* AlCu (P21/m, #11): DFT (r2SCAN) unscreened Drude plasma frequency ħω_p 6.12 eV, lowest bare plasma energy over all polarisations 5.58 eV, lowest plasmon energy 16.82 eV, plasmonic figure of merit −ε′/ε″ at 633 nm 0.09, percentage of solar radiation absorbed by an opaque slab 32 %, daylight transmission at 10 nm thickness 13 %
* AsGeZr4 (P4/mcc, #124): DFT (r2SCAN) unscreened Drude plasma frequency ħω_p 3.43 eV, lowest bare plasma energy over all polarisations 2.02 eV, lowest plasmon energy 17.66 eV, percentage of solar radiation absorbed by an opaque slab 44 %, daylight transmission at 10 nm thickness 24 %, width of the photon-energy range with hyperbolic dispersion 0.00 eV
* CoIr5V4 (P4/mmm, #123): DFT (r2SCAN) unscreened Drude plasma frequency ħω_p 6.08 eV, lowest bare plasma energy over all polarisations 4.43 eV, percentage of solar radiation absorbed by an opaque slab 34 %, daylight transmission at 10 nm thickness 12 %, width of the photon-energy range with hyperbolic dispersion 0.00 eV, avg. Im ε_inter for λ from 800 to 2500 nm 40
* Au6CaPd (P4/mmm, #123): DFT (r2SCAN) unscreened Drude plasma frequency ħω_p 5.69 eV, lowest bare plasma energy over all polarisations 5.56 eV, plasmonic figure of merit −ε′/ε″ at 633 nm 0.74, percentage of solar radiation absorbed by an opaque slab 31 %, daylight transmission at 10 nm thickness 37 %, width of the photon-energy range with hyperbolic dispersion 0.00 eV